Simulation summary

Ga2O3 with an amorphous structure, Ga atom (bonded to 6 O at 1.88 to 2.04 Å), quenched structure 4, no defects
functional: HSE06 on r2SCAN geometries
remark: such values missed their lab check; a learned potential made the glass
C_Q (e²qQ/h) of ⁷¹Ga: -13.6 MHz